Calculated properties

compound, space group, case, method, remark, principal ²⁷Al hyperfine coupling of smallest magnitude [MHz], intermediate-magnitude principal component of A(²⁷Al) [MHz], largest-magnitude principal value of the ²⁷Al hyperfine tensor [MHz]
wurtzite AlN, P63mc, "Li on Al's site next to Mg on Al's site, charge 0, spin 3/2, about Cs symmetry, nucleus: Al with 4 N at 1.86 to 1.89 Å, 1.86 Å from the atom with the most spin, mean of 2 alike", DFT-HSE06, the isotropic part lacks core polarization, -8.56, -9.52, -9.71
α-Al2O3, -, "yttrium-for-aluminum substitution complexed with a zirconium-for-aluminum substitution, charge -1, spin 1, about C1 symmetry, nucleus: Al with 6 O at 1.74 to 2.04 Å, 3.31 Å from the atom with the most spin", DFT-HSE06, the isotropic part lacks core polarization, 12.9, 13.1, 15.3